First-principles data

Task: estimate the PBEsol ΔSCF on r2SCAN+rVV10 geometries result for an N atom (in C12H33N4Ti; bonded to H, 2 C and Ti) of reacted Ti(NEtMe)4 (turned into C12H33N4Ti (with H from the slab, on O)) on α-cristobalite SiO2(101) with 4.9 single silanols per nm² (coverage 0.61 per nm²) (remark: not checked against measurements; other products may be lower).
Answer: core-level N 1s binding-energy shift (relative to N bonded to 2 C and Ti in gaseous Ti(NEtMe)4) 2.32 eV